Calculated properties

| compound | system | functional | remark | lower limit of log10 of the uptake rate on Si3N4 over that on SiO2 (150 °C) | upper limit of log10 of the uptake rate on Si3N4 over that on SiO2 (150 °C) |
|---|---|---|---|---|---|
| amorphous Si$_{3}$N$_{4}$ surface with 4.3 NH$_{2}$ and 4.3 NH groups per nm², as against an amorphous SiO$_{2}$ surface with 4.1 OH groups per nm² | initial uptake of bis(cyclopentadienyl)dihydridomolybdenum with no inhibitor, precursor pressure of 10 Pa | transition-state theory on ωB97M-V//r2SCAN+rVV10 (no better than guessing on published processes) | r2SCAN+rVV10 missed its lab check on sticking probabilities; first steps on ideal surfaces, not a film's selectivity; one patch of a glass that a learned potential made; the limits are for a further step that takes 1 s or no time; the slab has a lower form; this approach missed its lab check on selectivity; uptake on SiO2 may be too high | -26.4 | -19.0 |